DFT results

| crystal | space group | theory | result |
|---|---|---|---|
| SnSi3Ge4 | Pmm2 | MACE-MPA-0 (machine-learned potential) | heat of formation 0.06 eV atom⁻¹ |
| ZrHf2GeO8 | C2/m | GGA-PBEsol | length of lattice vector a 12.38 Å; b-axis lattice constant 3.459 Å; c 5.915 Å; ρ 8.593 g/cm³; average nearest-neighbor distance ⟨dNN⟩ 2.031 Å; β (conventional cell) 98.08 degrees |